Calculated properties

r2SCAN meta-GGA run on alpha-quartz SiO2 [P3221], Ge on Si's site next to S on O's site, in its lowest form at each charge (remark: the supercell may bias an open shell's anisotropy; not checked against measurements) finished: P_min (q = +1, EF at VBM), lowest principal value of the elastic dipole tensor Pij (P > 0 for expansion) = 0.2 eV, median eigenvalue of Pij for q = +1 and EF = Ev (positive = lattice expansion) = 2.6 eV, maximum principal elastic dipole, charge +1, EF − E_VBM = 0 (positive for expansion) = 7.6 eV
r²SCAN ΔSCF on r²SCAN+rVV10 geometries run on (2×2)-O_fcc/Ir(111) at θ_O = 0.25, Al atom (in C3H9AlN; bonded to N, and to O and 2 Ir of the surface) of reacted AlH3(NMe3) (split into C3H11AlN (on Ir and O) and H (on Ir)), areal coverage of 0.98 per square nanometer (remark: not checked against measurements; other products may be lower) finished: core-level Al 2p3/2 binding-energy shift (relative to Al bonded to 3 H and N in gaseous AlH3(NMe3), after adding the adsorbate-free surface's work function) = 0.31 eV, initial-state part of the Al 2p3/2 shift (relative to Al bonded to 3 H and N in gaseous AlH3(NMe3), after adding the adsorbate-free surface's work function) = 3.00 eV, final-state (screening) part of the Al 2p3/2 shift (relative to Al bonded to 3 H and N in gaseous AlH3(NMe3), after adding the adsorbate-free surface's work function) = -2.69 eV
r²SCAN with half a core hole run on Ga₂O₃ in the amorphous phase, O atom (neighbours Ga at 1.89 Å (which has 4 O), Ga at 1.91 Å (4 O), Ga at 2.01 Å (5 O); 1.68 Å from the defect) at an O vacancy (charge +2; the missing O was bonded to 3 Ga; nearest metals Ga at 1.6 Å, Ga at 2.0 Å, Ga at 2.1 Å, Ga at 3.6 Å and Ga at 3.6 Å), broadening of 1 eV, energy axis shifted so the ZnO peak matches experiment (remark: such values missed their lab check; a learned potential made the glass; includes a lasting rearrangement of the glass) finished: oxygen K-edge XAS onset (0.25 Mb cross-section threshold) = 532.50 eV, center of mass of the O K-edge XAS spectrum between 528 and 548 eV = 538.84 eV, O K-edge XANES peak energy (peak 1 of 3) = 536.6 eV, energy of the 2nd of 3 maxima in the oxygen K-edge X-ray absorption spectrum = 540.9 eV, photon energy at the 3rd of 3 O K-edge absorption maxima = 546.9 eV
r²SCAN+rVV10 run on β-Si₃N₄(0001) with NH₂ and NH coverages of 6.0 and 6.0 nm⁻², band of the rock of NH2 bonded to Si (2 modes per cell) at the reacting site after the step N-H* + SiPh(OMe)3 → N-SiPh(OMe)2* + MeOH, supercell cross-section 1.5 nm² (remark: not checked against measurements; the product may have lower forms) finished: IIR per cell (E ⊥ surface) = 17 km/mol
RPBE//r²SCAN+rVV10 run on otherwise H-covered Ge(110), reaction AlCl3(g) → AlCl2* + Cl* (dissociative adsorption) at two bonded surface atoms (bare Ge and bare Ge), 1.36 nm² cell (remark: r2SCAN+rVV10 missed its lab check on barriers) finished: Ea from the adsorbed state = 0.24 eV, TS energy vs. separated reactants = -0.29 eV, activation energy for the back reaction = 0.00 eV
r²SCAN-D4//ωB97X-D3(BJ) run on the gas-phase ion-pair formation e⁻ + RuH(iPr-amd)(CO)2 → Ru(iPr-amd)(CO)2⁺ + H⁻ + e⁻, iPr-amd: N,N'-diisopropylacetamidinato (remark: not checked against measurements; a ground state's spin is unsure) finished: thermochemical reaction threshold ΔE(0 K) = 9.08 eV
r2SCAN meta-GGA run on a Ga dangling bond (backed by two As and one O) near the interface of Al2O3 on cation-terminated In0.5Ga0.5As(001), 0.5 Å into the In0.5Ga0.5As from interface 1, the upper cation-terminated (001) face of In0.5Ga0.5As against Al2O3, total charge 0, reaction: Ga-H + H2O → Ga-OH + H2 (remark: one path at one site in one model; not checked against measurements) finished: activation energy of the forward reaction = 1.16 eV
r²SCAN on HSE06 geometries run on baddeleyite-type hafnium oxide, substitutional F impurity at the O site next to a substitutional La impurity at the Hf site, charge -1, spin 1/2, on the O site with 3 Hf at a mean 2.08 Å, about C1 symmetry, nucleus: Hf with 6 O at 2.07 to 2.28 Å and 1 F at 2.12 Å, with the most spin (remark: hardly checked against measurements for such a metal; this charge is never the stable one; the orbital term is left out, and may be large; the isotropic part lacks core polarization) finished: isotropic hyperfine coupling constant of ¹⁷⁷Hf = -7.65 MHz, ¹⁷⁷Hf dipolar HFC A_dip (A∥ = A_iso + 2A_dip) = 5.62 MHz
RPBE//rev-vdW-DF2 run on cleavage of CH₃CH(CH₃)NH* into CH₃CH(CH₃)N* and H* on the Al/Cu-terminated (101) surface of θ-phase CuAl₂ finished: activation energy from the adsorbed reactant = 1.51 eV
HSE06 hybrid DFT run on anatase (titanium dioxide), substitutional Cr impurity at the Ti site, charge +2, spin 1, about Cs symmetry, nucleus: Cr with 6 O at 1.62 to 2.06 Å, part of the defect and with the most spin (remark: a lower, rearranged state exists; the ground state is unsure) finished: site spin magnetisation (Voronoi-cell integration) = 1.092 electrons, local s-channel spin population (PAW-sphere projection) = 0.004 electrons, net p-electron spin within the atom's projector augmented-wave sphere = 0.007 electrons, d-orbital spin population in the atom's PAW sphere = 1.086 electrons
r²SCAN-D4/SMD//B3LYP-D4 run on silicon nitride Si-N scission by HF₂⁻ with NH₄⁺ (aqueous, cluster model SiF₃-NHSiH₃), 3 more waters included explicitly, 1 mol dm⁻³ etchant with its components already associated, proceeds associatively, not by the lowest path found (remark: this method missed its lab check; rough, as a constrained structure stands in for a saddle; the vibrations don't confirm a saddle; ωB97M-V's Si-N barriers are far below those from measured etch rates) finished: Gibbs free energy of activation ΔG‡ at 25 °C for the greatest climb from the reactants or any previously reached minimum = 33.1 kJ mol⁻¹
r2SCAN meta-GGA run on Al-doped ferroelectric ZrO₂ (Pca21, 6.25% cation substitution, 1.56% of O sites vacant for charge compensation) with dopants filling adjacent (001) cation planes one after another, no applied stress or strain, modeled with a Zr₃₀Al₂O₆₃ cell finished: mean static dielectric constant at fixed strain = 26.4, εa at fixed strain (static, long axis) = 21.4, b-axis static k value at fixed strain = 28.0, εc at fixed strain (static, polar axis) = 29.9
HISS run on monoclinic zirconia [P2₁/c, No. 14], substitutional Mg impurity at the Zr site, total magnetization (μB): 0 for q = 0, 1 for q = -1 (remark: a lower electronic state was found; one charge is never the lowest (negative U); one vibration describes it poorly; from an extrapolated curve; such values missed their lab check) finished: S (q = -1, from the q = 0 geometry) = 120
r²SCAN-D4//ωB97X-D3(BJ) run on abstraction by Br in the gas phase, Al(CH₃CH(CH₃)O)(CH₃)₂ + Br → Al(CH₃C(CH₃)O)(CH₃)₂ + HBr finished: reaction enthalpy ΔHr (298 K) = -2.1 kJ mol⁻¹
binary-encounter-Bethe (BEB) theory on G0W0 levels//ωB97X-D3(BJ) run on gaseous Sn(SiH3)4, name: tetrakis(silyl)tin (remark: not checked against measurements) finished: total electron impact ionisation cross-section at 70 eV = 23.3 Å², total electron impact ionisation cross-section at 100 eV = 21.3 Å², total electron impact ionisation cross-section at 200 eV = 15.3 Å², total electron impact ionisation cross-section at 500 eV = 8.33 Å², total electron impact ionisation cross-section at 1000 eV = 4.89 Å²
HSE06 (relaxed in HSE06) + transition-state theory with r²SCAN prefactors run on interstitial H in amorphous In-Ga-Zn oxide (In:Ga:Zn = 5:1:3), mean over sites (remark: a learned potential made the glass; not checked against measurements; leaves out hops that are too fast for the theory, which lowers the mean) finished: lg(k/s⁻¹) of the lowest-barrier H⁺ hop to a different O at 400 °C, charge state +1 = 7.9